HSE06 ΔSCF on r²SCAN geometries run on amorphous InGaZnO4 (cooled at 270 K/ps), O atom (of a hydroxyl; neighbours Ga at 1.87 Å (which has 4 O), In at 2.14 Å (6 O); H at 1.022 Å; 1.02 Å from the defect) at interstitial H (charge +1; as a hydroxyl; nearest metals Ga at 2.3 Å, Zn at 2.5 Å, Zn at 2.7 Å, In at 2.8 Å and In at 3.5 Å) (remark: a learned potential made the glass; includes a lasting rearrangement of the glass; without the cell's charged background, about 0.2 eV higher per unit of positive charge) finished: O 1s core-level shift (CLS) from the mean O binding energy in the pristine film = 0.92 eV
HSE06 ΔSCF on r²SCAN+rVV10 geometries run on amorphous SiO2 with 4.1 Si-CH3 per nm², O atom (in a molecule with no bond to the surface; bonded to C; one of 6 alike) of intact adsorbed dicobalt hexacarbonyl tert-butylacetylene, coverage 0.69 per nm² (remark: not checked against measurements; one small patch, and a learned potential made the glass) finished: core-level O 1s binding-energy shift (relative to O bonded to C in gaseous CCTBA) = -1.02 eV